First-principles data

r²SCAN+rVV10 run on Cu2CrS4 (P-42m), (001) surface, ending in 2 S over Cu2Cr, from the bulk band edges finished: E_vac − E_VBM = 5.60 eV